[one-shot HSE06 on r2SCAN+rVV10 orbitals and geometries] isolated slab with 12 metal-atom layers built from bulk ferroelectric Pca21 ZrO2 in the (101) orientation, polarized along c, with F⁻ adsorbates on the positive surface and fluorine substituted for oxygen on the negative, each at a coverage of 1 per 37 Å² (remark: this method missed its lab check; the k-mesh can miss a band edge): ionisation energy I from bulk Ev at the surface with positive bound charge = 7.59 eV, E_vac − E_VBM(bulk) at the negative polar surface = 8.12 eV
[one-shot HSE06 on r2SCAN+rVV10 orbitals and geometries] free-standing Hf0.5Zr0.5O2 slab (parent phase: monoclinic P21/c, orientation: (001), cation layers: 6), Hf planes alternating with Zr planes, HF coverage: 1 per 27 Å² cell on each face (remark: this method missed its lab check; sensitive to the arrangement of H; the k-mesh can miss a band edge): ionisation potential from the bulk valence band maximum at the higher-vacuum-level face = 8.61 eV, bulk-referenced IP of the surface with the lower vacuum energy = 8.51 eV
[r2SCAN+rVV10] isolated slab with 5 metal-atom layers built from bulk ferroelectric Pca21 HfO2 in the (111) orientation, polar axis along c, 1 O per surface replaced by 2 Cl each, per 45 Å² cell (remark: not checked against measurements; the k-mesh can miss a band edge): ionisation energy of the positively polarised face = 5.93 eV, E_vac − E_VBM at the negative polar surface = 7.98 eV, Eea (positively polarised face) = 3.00 eV, EA of the negatively polarized surface = 5.05 eV, calculated electronic band gap (counting any surface states) = 2.9 eV